First-principles data

[transition-state theory on r²SCAN+rVV10] amorphous Si3N4 with 4.3 NH2 and 4.3 NH per nm², reaction N-[C3H7Cl2Si]* + MoCl5 → N-MoCl4* + [C3H7Cl2Si]Cl at a full inhibitor layer of trichloro(propyl)silane (bound by Si(nPr)Cl3 + H* → SiC3H7Cl2* + HCl; 2.6 per nm²), less one molecule per cell,, 1.16 nm² cell, gas at 10 Pa (remark: not checked against measurements; from a constrained structure, not a true saddle; its edge-sharing tetrahedra may be unusually reactive; one patch of a glass that a learned potential made; the separated products may be too high; the slab has a lower form; with estimated vibrations): log10 of the site-normalized net reaction rate in s⁻¹ at 250 °C, with competing channels neglected = -20.0, log10 of the site-normalized net reaction rate in s⁻¹ at 400 °C, with competing channels neglected = -16.0, log10 of the site-normalized net reaction rate in s⁻¹ at 550 °C, with competing channels neglected = -13.4